formula	symmetry	theory	formation energy [eV per atom]
trigonal Zr3Fe2Cu2P4	No. 164	r²SCAN	-0.88
tetragonal Hf2FeCoPt2Al2	No. 115	r²SCAN	-0.80
orthorhombic K2Ta2O3F6	No. 62	r²SCAN	-3.37
Li3SbSe3	R3c	r²SCAN	-1.01
tetragonal ScMg2TiCu4	No. 123	r²SCAN	-0.14
alpha-Ti6Sn5	-	r²SCAN	-0.37
ZnAl2Se4	I-42m	r²SCAN	-0.98
tetragonal FeCo5Ni2	No. 139	r²SCAN	0.01
orthorhombic SrAgScTe3	No. 62	r²SCAN+rVV10	-1.32
CaY2CSb	P4/mmm	r²SCAN	-0.75
monoclinic C10H14ClNO3	No. 4	r²SCAN+rVV10	-0.35
monoclinic SrVF5	No. 14	r²SCAN+U	-3.67